{"compound": "clean Ru(0001)", "system": "reaction MoCl5 → MoCl4* + Cl* at a full inhibitor layer of 3-hexyne (bound by hexyne → C6H9* + ½ H2; 3.2 per nm²), 1.57 nm² cell", "method": "r²SCAN+rVV10", "remark": "not checked against measurements; a product has no bond to the surface, and might desorb", "reaction energy from the separated reactants to the adsorbed products [eV]": -1.94}
{"compound": "bare Pt(111)", "system": "reaction Hacac → C5H7O2* + H* (by C-H scission, with further changes of bonds; Hacac = acetylacetone (enol)), 1.07 nm² cell", "method": "RPBE//r²SCAN+rVV10", "remark": "not checked against measurements; its electronic state is in doubt; other bonds change too", "reaction energy from the separated reactants to the adsorbed products [eV]": 0.34}
{"compound": "bare Cu(111)", "system": "reaction Hf(NO3)4 → HfN4O12* (with its ring open) at a full inhibitor layer of acetic acid (bound by AcOH → C2H3O2* + ½ H2; 6.7 per nm²), less one molecule per cell,, 1.48 nm² cell", "method": "r²SCAN+rVV10", "remark": "not checked against measurements; the inhibitors move aside, over an unknown barrier", "reaction energy from the separated reactants to the adsorbed products [eV]": -2.32}
{"compound": "surface reaction MoO2_ads → MoO_ads + O_ads on Mo(110) with 10.7 × 10¹⁴ cm⁻² of preadsorbed O", "system": "1.12 nm² cell", "method": "RPBE//rev-vdW-DF2", "remark": "this method puts whole depositions too far uphill; the layer rearranges into a higher form than its reference, and a lower one may exist; an adsorbed state may be short-lived; the layer has a lower arrangement that the search missed", "reaction energy with each species adsorbed separately [eV]": -0.38}
{"compound": "a-SiO2 with a surface OH coverage of 4.1 per nm²", "system": "reaction O-[C6H15Si]* + Hf(NMe2)4 → O-Hf(NMe2)3* + [C6H15Si]NMe2 (Hf(NMe2)4 = tetrakis(dimethylamido)hafnium) at a full inhibitor layer of butyl(dimethylamino)dimethylsilane (bound by SiMe2(nBu)(NMe2) + H* → SiC6H15* + C2H7N; 2.1 per nm²), 1.45 nm² cell", "method": "HSE06-D3(BJ)//r²SCAN+rVV10", "remark": "not checked against measurements; one patch of a glass that a learned potential made; the slab has a lower form", "reaction energy from the separated reactants to the adsorbed products [eV]": 0.69}
{"compound": "breakdown of CCHCHCCCH2CH2CO already adsorbed on iridium (211) into CH2CH2CCCHCHC* and CO*", "method": "rev-vdW-DF2", "remark": "not checked against measurements", "reaction energy with each species adsorbed separately [eV]": -0.70}
{"compound": "CH2CC* → CHCC* + H* on Rh(211)", "method": "RPBE//rev-vdW-DF2", "remark": "not checked against measurements", "reaction energy with each species adsorbed separately [eV]": 0.38}
{"compound": "decomposition of surface-bound CH3NCH to surface-bound CH3N and CH on aluminum-terminated RuAl(100)", "method": "r²SCAN+rVV10//rev-vdW-DF2", "remark": "not checked against measurements", "reaction energy with each species adsorbed separately [eV]": 0.66}
{"compound": "clean (001) surface of germanium with 2×1 periodicity", "system": "reaction 2 As (top layer) → As2(g) + a dimer vacancy (desorption of a group V dimer) at the two atoms of one dimer (bare As and bare As), 2.56 nm² cell", "method": "rev-vdW-DF2//r²SCAN+rVV10", "remark": "not checked against measurements", "overall reaction energy, products separated [eV]": 4.00}
{"compound": "m-HfO2(-111) with surface hydroxyls present as bridging OH (2.3 nm⁻²) and terminal OH (2.3 nm⁻²)", "system": "reaction aniline → NHPh* + H* (by N-H scission), 1.31 nm² cell", "method": "optB88-vdW//r²SCAN+rVV10", "remark": "not checked against measurements; the reference surface relaxed to a lower form; the surface rearranged as it relaxed", "annealed-surface reaction energy, separated reactants to adsorbed products [eV]": -0.92}
{"compound": "otherwise saturated Cl/Si(001)-(2×1) surface", "system": "reaction SnCl2(g) → SnCl2* (addition to dangling bonds; the Sn atom bridges the two sites) at the two atoms of one dimer (bare Si and bare Si), 2.36 nm² cell", "method": "rev-vdW-DF2//r²SCAN+rVV10", "remark": "not checked against measurements", "reaction energy ΔE (separated reactants → product) [eV]": -1.01}
{"compound": "clean (100)-oriented TiN surface", "system": "reaction MoO2Cl2 → MoO2Cl* + Cl* at a full inhibitor layer of benzenethiol (bound by PhSH → C6H5S* + ½ H2; 2.8 per nm²), 1.78 nm² cell", "method": "optB88-vdW//r²SCAN+rVV10", "remark": "not checked against measurements; the inhibitors move aside, over an unknown barrier", "reaction energy from the separated reactants to the adsorbed products [eV]": -2.38}
{"compound": "reaction Co(tmeda)Cl2* → Co(CH3N(CH3)CH2CHN(CH3)CH3)Cl2* + H* on Si-terminated CoSi2(111)", "system": "tmeda: tetramethylethylenediamine", "method": "RPBE//rev-vdW-DF2", "remark": "this method puts whole depositions too far uphill; a bond is so stretched that an adsorbate may be little more than its pieces", "reaction energy with each species adsorbed separately [eV]": 0.15}
{"compound": "bare C54-TiSi2(001) slab", "system": "reaction MoO2Cl2 → MoO2Cl* + Cl* at a full inhibitor layer of acetylacetone (enol) (bound by Hacac → C5H7O2* + H*; 2.6 per nm²), 1.57 nm² cell", "method": "optB88-vdW//r²SCAN+rVV10", "remark": "not checked against measurements; other bonds change too; the inhibitors move aside, over an unknown barrier; the slab has a lower form", "reaction energy from the separated reactants to the adsorbed products [eV]": -1.64}
{"compound": "reaction N(CH3)2* → CH3NCH2* + H* on Si-terminated tetragonal MoSi2(112) precovered with 1.6 N(CH3)2 per nm²", "system": "1.24 nm² cell", "method": "optB88-vdW//rev-vdW-DF2", "remark": "not checked against measurements", "reaction energy with each species adsorbed separately [eV]": 0.33}
{"compound": "SiF2I* → SiFI* + F* on Ni/Si-terminated NiSi(111)", "method": "rev-vdW-DF2", "remark": "not checked against measurements; the surface itself rearranges; an adsorbate has partly split", "reaction energy with each species adsorbed separately [eV]": -0.44}